Simulation summary

amorphous HfO2 with 6.7 OH per nm², reaction O-H* + GaMe3 → O-GaMe2* + CH4 (GaMe3 = trimethylgallium) at a full inhibitor layer of (dimethylamino)trimethylsilane (bound by SiMe3(NMe2) + H* → SiC3H9* + C2H7N; 2.5 per nm²), 1.19 nm² cell, gas at 10 Pa
functional: transition-state theory on HSE06-D3(BJ)//r2SCAN+rVV10
remark: not checked against measurements; one patch of a glass that a learned potential made; with estimated vibrations
activation energy for reaction out of the adsorbed state from the Arrhenius equation at 250 °C: 0.66 eV
common logarithm of the forward reaction rate coefficient (per second, from the adsorbed state) at 250 °C: 6.8
log10 of the backward rate constant (s⁻¹) at 250 °C: -4.0
decadic logarithm of the reaction probability per incident molecule at 250 °C: -5.8

TiN(111), with a full layer of O in the places of the next N, and H on one O in three, carrying the product of O-H* + CoCp(CO)2 → O-Co(CO)2* + CpH, reaction Co(CO)2* + H2 → Co(CO)(H2)* + CO, 0.93 nm² cell, gas at 10 Pa
functional: transition-state theory on r2SCAN+rVV10
remark: not checked against measurements; includes a rearrangement of the surface; the precursor's own reaction is doubtful
activation energy for reaction out of the adsorbed state from the Arrhenius equation at 250 °C: 1.41 eV
log10 of the forward prefactor in s⁻¹ at 250 °C, with the adsorbed state as the initial state: 12.7
common logarithm of the forward reaction rate coefficient (per second, from the adsorbed state) at 250 °C: -0.9